crystal  symmetry  functional  worst-axis ρ_0λ [×10⁻¹⁶ Ω m²]
InPd2Sn  Pmmn  r2SCAN meta-GGA  16.8
Co2Sc5Zn  I4/mcm  r2SCAN meta-GGA  31.4